## CSi3 [Cm]
r2SCAN results
DOS within ~0.4 eV of EF: 0.133 states/eV per atom